Simulation summary

[PBEsol] Si(100)-(2×1) with the dangling bond of each dimer atom saturated by H, band of the bend of CH bonded to two C (the 5th highest in wavenumber of 9 such; 2 modes per cell) at the reacting site after the step Si-H* + SiPh(OMe)3 → Si-SiPh(OMe)2* + MeOH, 1.2 nm² supercell (remark: the product may have lower forms): harmonic wavenumber (intensity-weighted mean) = 967 cm-1
[r²SCAN+rVV10] low-cristobalite SiO2(101) (single-silanol coverage: 4.9 nm⁻²), gain peak (mostly the C-H stretch of CH3 bonded to N) in the infrared difference spectrum (after less before, reacting groups only, field normal to the surface, 20 cm-1 line width) of the step O-HfCl3* + Me2NNH2 → O-HfCl2(NHNMe2)* + HCl (earlier: HfCl4 binds at O-H and loses Cl as HCl), 1.6 nm² supercell (remark: such values missed their lab check in r2SCAN+rVV10; the product may have lower forms): harmonic wavenumber = 3100 cm-1
[r²SCAN+rVV10] β-Si3N4(0001) with surface densities of 6.0 nm⁻² for NH2 and 6.0 nm⁻² for NH, band of the scissor of NH2 bonded to Si (3 modes per cell) at the reacting site before the step N-H* + Si(nPr)(OMe)3 → N-Si(nPr)(OMe)2* + MeOH, 1.5 nm² supercell (remark: such values missed their lab check in r2SCAN+rVV10): harmonic wavenumber (intensity-weighted mean) = 1530 cm-1, harmonic wavenumber with D in place of H = 1147 cm-1
[r²SCAN+rVV10] aminated monoclinic HfO2(001) with 3.8 bridging NH2 and 3.8 bridging OH per nm², loss peak (mostly the O-H stretch of hydrogen-bonded OH bonded to two Hf) in the infrared difference spectrum (after less before, reacting groups only, field normal to the surface, 20 cm-1 line width) of the step N-H* + MoO2Cl2 → N-MoO2Cl* + HCl, 1.1 nm² supercell (remark: such values missed their lab check in r2SCAN+rVV10; the product may have lower forms): harmonic wavenumber = 3069 cm-1
[HSE06 at r²SCAN's lattice] 4H-carborundum [P63mc], complex of a carbon self-interstitial and vanadium incorporated on the silicon sublattice, 4H polytype, charge +3, Cs symmetry, local vibrational mode: the 2nd highest of 4 (remark: may lie within the host's longitudinal optical band): harmonic wavenumber = 1006 cm-1